| Crystal | Case | Method | Remark | Result |
|---|---|---|---|---|
| (101) surface of α-cristobalite SiO2 with 4.9 Q³ silanols/nm² | band of the O-H stretch of OH bonded to Si (the higher in wavenumber of 2 such; one mode per cell) at the reacting site after the step O-HfCl3* + Me2NNH2 → O-HfCl2(NHNMe2)* + HCl (earlier: HfCl4 binds at O-H and loses Cl as HCl), slab model with a cell area of 1.6 nm² | r2SCAN+rVV10 | the product may have lower forms | mean length of the stretching bonds 0.960 Å; Cartesian force constant between the bond's two atoms (along the bond) 50.7 eV/Å² |
| otherwise chlorine-saturated 2×1 silicon (001) surface | band of the symmetric Si-Cl stretch of Cl bonded to Si (mixed with the Si-Si stretch of SiH bonded to two Cl and Si; one mode per cell) at the reacting site after the step SiHCl3(g) → SiHCl2* + Cl* (at the two atoms of one dimer (bare Si and bare Si)), slab model with a cell area of 2.4 nm² | DFT (PBEsol) | the product may have lower forms | mean length of the stretching bonds 2.044 Å |
| a-InGaZnO4 (6.9 OH/nm²) | band of the O-H stretch of hydrogen-bonded OH bonded to Ga (one mode per cell) at the reacting site before the step O-HfCl3* + H2O → O-HfCl2(OH)* + HCl (earlier: HfCl4 binds at O-H and loses Cl as HCl), slab model with a cell area of 1.2 nm² | r2SCAN+rVV10 | one small patch, and a learned potential made the glass; other bonds also changed, which the equation doesn't show | mean length of the stretching bonds 0.970 Å; Cartesian force constant between the bond's two atoms (along the bond) 46.2 eV/Å²; hydrogen-bond length from H to O 2.08 Å |
| aminated monoclinic HfO2(001) with 3.8 bridging NH2 and 3.8 bridging OH per square nanometre | band of the O-H stretch of hydrogen-bonded OH bonded to two Hf (3 modes per cell) at the reacting site before the step N-H* + HfCl4 → N-HfCl3* + HCl, slab model with a cell area of 1.1 nm² | DFT (PBEsol) | - | mean length of the stretching bonds 1.020 Å |
| β-Si3N4(0001) with surface densities of 6.0 nm⁻² for NH2 and 6.0 nm⁻² for NH | band of the Si-N stretch of NH2 bonded to Si (mixed with the motion of the slab's own bonds; 2 modes per cell) at the reacting site after the step N-H* + Ru(EtCp)(dmpd) → N-Ru(EtCp)* + Hdmpd (dmpd = 2,4-dimethylpentadienyl), slab model with a cell area of 1.5 nm² | r2SCAN+rVV10 | the product may have lower forms | mean length of the stretching bonds 1.716 Å; Cartesian force constant between the bond's two atoms (along the bond) 21.2 eV/Å²; share of the named motion in the band 78 % |
| hydroxylated α-Al2O3(0001), with 15.3 bridging OH per nm² | band of the antisymmetric C-H stretch of CH2 bonded to two C (one mode per cell) at the reacting site after the step Ru(chd)(CO)3 → Ru(chd)(CO)2* + CO (chd = 1,3-cyclohexadiene), 1.4 nm² cell | DFT (PBEsol) | the product may have lower forms | mean length of the stretching bonds 1.104 Å |
| bare Ru(0001) | band of the C-O stretch of O bonded to C and Ru (the lower in wavenumber of 2 such; one mode per cell) at the reacting site before the step W(CO)5* → W(CO)4* + CO* (earlier: W(CO)6 dissociates at its bond to CO), 1.0 nm² cell | rev-vdW-DF2 | - | mean length of the stretching bonds 1.237 Å |
| bare Mo(110) | band of the C-O stretch of O bonded to C and two Mo (the lower in wavenumber of 2 such; one mode per cell) at the reacting site after the step W(CO)6 → W(CO)5* + CO*, 1.1 nm² cell | DFT (PBEsol) | the product may have lower forms | mean length of the stretching bonds 1.358 Å |